Computed values

| compound | system | method | remark | mean bond distance between the sulfur atom and its first neighbours [angstrom] | minimum nearest-neighbor bond length d_min of S [angstrom] | largest first-shell S–neighbor separation [angstrom] | displacement of the S atom from its ideal lattice site [angstrom] | mean bond distance between the atom to be replaced and its first neighbours in the perfect host crystal [angstrom] |
|---|---|---|---|---|---|---|---|---|
| GaN (P63mc) with S on 1.39% of the N sites (6.1×10²⁰ cm⁻³) | periodic array of neutral dopants, at the undoped r2SCAN lattice, site symmetry 3m | r2SCAN meta-GGA | not checked against measurements | 2.256 | 2.251 | 2.270 | 0.02 | 1.948 |